Calculated properties

ωB97M-V/SMD//B3LYP-D4 gives the first intermediate in the aqueous cleavage of the Zn-O bond of Zn(OH)(H2O)2-OSn(OH)3 (a cluster model of an oxide of In, Ga, Zn or Sn, such as IGZO or ITO) by H2O2 (keeping its O-O bond) (3 further explicit waters, etchant at 1 mol/L, a path on which the metal first binds the new group; at this point: with the bond whole and a new group other than water on the metal) a WBI of the Zn–O bond to the leaving group of 0.15, an intrinsic atomic orbital (IAO) charge on the Zn center of 1.56 e and a leaving O atom charge (IAO) of -0.99 e.